Computed values

According to VASP (PBE, half hole), HO–Si–CH2–Si–F dimers at +1.5% strain has a O 1s shift of -0.89 eV and a Si 2p shift of the right atom of 1.33 eV.